| Compound | Symmetry | Functional | Result |
|---|---|---|---|
| CsH2ICl8 | No. 2 | r²SCAN+rVV10 | principal component of the electric field gradient at the cesium site 2.13 ×10²¹ V/m²; Cs quadrupolar asymmetry parameter η_Q 0.94; Cs quadrupolar coupling constant C_Q (absolute value) 0.176 MHz; highest Cs NQR frequency 0.034 MHz; principal component of the electric field gradient at the hydrogen site 2.28 ×10²¹ V/m²; H quadrupolar asymmetry parameter η_Q 0.01 |
| CaSi3 | I4/mmm | DFT-r2SCAN | ρλ product along the least favorable axis 40.9 ×10⁻¹⁶ Ω m² |
| Sc3Ir4Ga | Pmmm | DFT-r2SCAN | mean Bader basin volume V_Bader of Sc 9.2 Å^3; mean Bader basin volume V_Bader of Ir 21.9 Å^3; mean Bader basin volume V_Bader of Ga 11.4 Å^3 |
| yttrium ruthenium tin carbide (Y2RuSnC) | No. 123 | DFT-r2SCAN | occupation n_5p per Sn atom 2.9; barycentre of the filled part of the Sn 5p band referenced to the Fermi energy -2.69 eV; occupation n_2p per C atom 3.2; barycentre of the filled part of the C 2p band referenced to the Fermi energy -3.69 eV |
| barium calcium gold antimonide (BaCaAuSb) | No. 216 | r²SCAN+rVV10 shifted to the HSE06 gap | n(0) 4.36; electronic dielectric constant 19.0; refractive index n (λ = 589 nm) 3.21; direct absorption onset at α = 1 μm⁻¹ 1.27 eV; calculated optical absorption onset relative to E_g 0.47 eV; direct absorption onset at α = 10 μm⁻¹ 1.27 eV |
| C13H10Cl2N2PtS | No. 2 | r²SCAN+rVV10 | calculated band gap E_g 1.6 eV |
| Ca3Pd3TlPb2 | Amm2 | DFT-r2SCAN | unscreened free-carrier plasma energy ħω_p 3.69 eV; lowest principal unscreened plasma frequency 3.41 eV; ħω of the lowest plasmon 10.29 eV; −Re(ε)/Im(ε) at a wavelength of 633 nm 0.42; solar absorptance of an opaque sample 38 %; visible light transmittance of a 10 nm film 30 % |
| intermetallic Hf4NbGa3 | No. 140 | DFT-r2SCAN | Nb quadrupolar coupling constant C_Q (absolute value) 60.8 MHz; highest Nb NQR frequency 10.1 MHz |
| C3H2AgN3O2 | No. 14 | r²SCAN+rVV10 | elastic stiffness C44 3.9 GPa; elastic stiffness C55 4.2 GPa; elastic stiffness C66 11.9 GPa; elastic stiffness C15 12.1 GPa; elastic stiffness C25 2.6 GPa; elastic stiffness C35 -1.5 GPa |
| C6H18Cl2CoN18O4 | P1 | r²SCAN+rVV10 | nearest-neighbour bond length d(N–H) 1.02 Å; nearest-neighbour bond length d(C–H) 1.08 Å; nearest-neighbour bond length d(C–N) 1.31 Å; nearest-neighbour bond length d(O–Cl) 1.45 Å; nearest-neighbour bond length d(Co–N) 1.89 Å; nearest-neighbour bond length d(H–Cl) 2.17 Å |
| intermetallic ScRh2Sn | No. 139 | DFT-r2SCAN | occupation n_3d per Sc atom 1.8; barycentre of the filled part of the Sc 3d band referenced to the Fermi energy -2.84 eV; occupation n_4d per Rh atom 8.5; barycentre of the filled part of the Rh 4d band referenced to the Fermi energy -2.86 eV; occupation n_5s per Sn atom 1.3; barycentre of the filled part of the Sn 5s band referenced to the Fermi energy -8.73 eV |
| Mg2PdSi | R3m | DFT-r2SCAN | occupation n_4d per Pd atom 9.5; barycentre of the filled part of the Pd 4d band referenced to the Fermi energy -4.00 eV; occupation n_3p per Si atom 3.8; barycentre of the filled part of the Si 3p band referenced to the Fermi energy -3.30 eV |